Calculated properties

Crystal	Space group	System	Method	Remark	Result	experimental value
(001)-oriented CsGa(SeO4)2 surface	#12	-	band alignment in G0W0 (on r2SCAN's bands)	about 3.0 eV more on a face of like energy	ionisation potential of the most stable crystal face from one-shot GW 7.21 eV; G0W0 electron affinity of the most stable surface 0.74 eV	-
(001)-oriented CsBa3O(N3)2F3 surface	#12	-	band alignment in G0W0 (on r2SCAN's bands)	from the mean of two faces 0.3 eV apart; about 1.0 eV less on a face of like energy	ionisation potential of the most stable crystal face from one-shot GW 6.51 eV; G0W0 electron affinity 1.33 eV	-
(10-11)-oriented Na2SO4 surface	#180	-	band alignment in G0W0 (on r2SCAN's bands)	a learned potential puts a cut that couldn't be used 0.06 J/m² lower	ionisation potential of the most stable crystal face from one-shot GW 7.86 eV; G0W0 electron affinity -0.63 eV	-
Rb2LiPtF5	P4/mmm	(101) surface	band alignment in G0W0 (on r2SCAN's bands)	about 1.6 eV more on a face of like energy	ionisation potential of the most stable crystal face from one-shot GW 6.61 eV; G0W0 electron affinity 0.43 eV	-
(111)-oriented Sr2CO4 surface	#62	-	band alignment in G0W0 (on r2SCAN's bands)	about 0.4 eV less on a face of like energy	ionisation potential of the most stable crystal face from one-shot GW 7.00 eV; G0W0 electron affinity of the most stable surface -1.48 eV	-
(11-1)-oriented Li8Zn4Al2VSbS16 surface	#3	-	band alignment in G0W0 (on r2SCAN's bands)	from the mean of two faces 0.6 eV apart	ionisation potential of the most stable crystal face from one-shot GW 7.20 eV; G0W0 electron affinity 4.43 eV	-
(10-10)-oriented Rb3Al2H3F6 surface	#176	-	band alignment in G0W0 (on r2SCAN's bands)	-	ionisation potential of the most stable crystal face from one-shot GW 7.49 eV; G0W0 electron affinity of the most stable surface -0.20 eV	-
Na6Ca(SO4)4	P-1	(001) surface	band alignment in G0W0 (on r2SCAN's bands)	about 1.3 eV more on a face of like energy	ionisation potential of the most stable crystal face from one-shot GW 8.76 eV; G0W0 electron affinity -0.57 eV	-
(102)-oriented Li2Ba4OF8 surface	#123	-	G₀W₀@r2SCAN, with the vacuum from r2SCAN	the crystal distorts in a learned potential	ionisation potential of the most stable crystal face from one-shot GW 5.01 eV; G0W0 electron affinity -0.50 eV	-
(100)-oriented Ba2BeSiO2N2 surface	#5	-	band alignment in G0W0 (on r2SCAN's bands)	-	ionisation potential of the most stable crystal face from one-shot GW 2.87 eV; G0W0 electron affinity -1.89 eV	-
(100)-oriented BaLa2O4 surface	#227	-	G₀W₀@r2SCAN, with the vacuum from r2SCAN	-	ionisation potential of the most stable crystal face from one-shot GW 5.16 eV; G0W0 electron affinity -0.05 eV	-
(0001)-oriented Si9C9F surface	#164	-	band alignment in G0W0 (on r2SCAN's bands)	-	ionisation potential of the most stable crystal face from one-shot GW 8.61 eV; G0W0 electron affinity 5.90 eV	-
Ba3H2Si2O6	Pmn21	(010) surface	band alignment in G0W0 (on r2SCAN's bands)	the crystal distorts in a learned potential	ionisation potential of the most stable crystal face from one-shot GW 8.56 eV; G0W0 electron affinity of the most stable surface 0.88 eV	-
SrHf(BO3)2	R-3	(01-12) surface	band alignment in G0W0 (on r2SCAN's bands)	-	ionisation potential of the most stable crystal face from one-shot GW 9.42 eV; G0W0 electron affinity of the most stable surface 1.13 eV	-
(01-12)-oriented MgCN2 surface	#166	-	G₀W₀@r2SCAN, with the vacuum from r2SCAN	-	ionisation potential of the most stable crystal face from one-shot GW 7.20 eV; G0W0 electron affinity of the most stable surface 0.45 eV	-
(001)-oriented Ba12TiO8(O2)6 surface	#139	-	G₀W₀@r2SCAN, with the vacuum from r2SCAN	from the mean of two faces 0.9 eV apart	ionisation potential of the most stable crystal face from one-shot GW 4.57 eV; G0W0 electron affinity 0.97 eV	-
Ba2ScSbO6	Fm-3m	(100) surface	G₀W₀@r2SCAN, with the vacuum from r2SCAN	-	ionisation potential of the most stable crystal face from one-shot GW 6.25 eV; G0W0 electron affinity 0.17 eV	-
(311)-oriented Sr2(CN2)F2 surface	#64	-	band alignment in G0W0 (on r2SCAN's bands)	-	ionisation potential of the most stable crystal face from one-shot GW 5.99 eV; G0W0 electron affinity of the most stable surface -0.42 eV	-
(001)-oriented CaB2O4-I surface	-	-	band alignment in G0W0 (on r2SCAN's bands)	-	ionisation potential of the most stable crystal face from one-shot GW 8.42 eV; G0W0 electron affinity of the most stable surface -0.14 eV	-
(010)-oriented BN surface	#42	-	band alignment in G0W0 (on r2SCAN's bands)	-	ionisation potential of the most stable crystal face from one-shot GW 7.08 eV; G0W0 electron affinity 1.50 eV	BN (cubic, F-43m): electron affinity = -0.3 eV
(10-1)-oriented Sr3GeSi2O9 surface	#15	-	band alignment in G0W0 (on r2SCAN's bands)	-	ionisation potential of the most stable crystal face from one-shot GW 9.15 eV; G0W0 electron affinity of the most stable surface 1.80 eV	-
(100)-oriented Si2Se3S surface	#4	-	band alignment in G0W0 (on r2SCAN's bands)	-	ionisation potential of the most stable crystal face from one-shot GW 7.31 eV; G0W0 electron affinity 3.15 eV	-
InSbO3	R-3	(0001) surface	band alignment in G0W0 (on r2SCAN's bands)	-	ionisation potential of the most stable crystal face from one-shot GW 6.85 eV; G0W0 electron affinity 2.21 eV	-
(100)-oriented CsLiO surface	#64	-	band alignment in G0W0 (on r2SCAN's bands)	-	ionisation potential of the most stable crystal face from one-shot GW 3.10 eV; G0W0 electron affinity -1.35 eV	-
Li2MgO2	P-3m1	(0001) surface	band alignment in G0W0 (on r2SCAN's bands)	-	ionisation potential of the most stable crystal face from one-shot GW 5.51 eV; G0W0 electron affinity of the most stable surface -2.92 eV	-
Ca4Ta2O9	P3c1	(11-20) surface	G₀W₀@r2SCAN, with the vacuum from r2SCAN	a learned potential puts a cut that couldn't be used 0.18 J/m² lower	ionisation potential of the most stable crystal face from one-shot GW 7.44 eV; G0W0 electron affinity of the most stable surface 1.12 eV	-
(001)-oriented Na6Mg(SO4)4 surface	#5	-	band alignment in G0W0 (on r2SCAN's bands)	from the mean of two faces 0.8 eV apart; the crystal distorts in a learned potential	ionisation potential of the most stable crystal face from one-shot GW 10.24 eV; G0W0 electron affinity 0.78 eV	-
(001)-oriented double perovskite Ca3WO6 surface	-	-	G₀W₀@r2SCAN, with the vacuum from r2SCAN	from the mean of two faces 1.0 eV apart; about 1.6 eV less on a face of like energy	ionisation potential of the most stable crystal face from one-shot GW 6.94 eV; G0W0 electron affinity of the most stable surface 1.64 eV	-
(010)-oriented Sr3AlO4F surface	#62	-	band alignment in G0W0 (on r2SCAN's bands)	about 0.4 eV more on a face of like energy	ionisation potential of the most stable crystal face from one-shot GW 5.10 eV; G0W0 electron affinity of the most stable surface -1.97 eV	-
(10-14)-oriented YSc(BO3)2 surface	#148	-	G₀W₀@r2SCAN, with the vacuum from r2SCAN	about 0.9 eV more on a face of like energy	ionisation potential of the most stable crystal face from one-shot GW 8.73 eV; G0W0 electron affinity of the most stable surface 0.70 eV	-
(100)-oriented SrSiO3 surface	#63	-	band alignment in G0W0 (on r2SCAN's bands)	-	ionisation potential of the most stable crystal face from one-shot GW 8.24 eV; G0W0 electron affinity of the most stable surface 0.40 eV	-
(010)-oriented RbGa2Al5O2N6 surface	#36	-	band alignment in G0W0 (on r2SCAN's bands)	-	ionisation potential of the most stable crystal face from one-shot GW 2.50 eV; G0W0 electron affinity -2.65 eV	-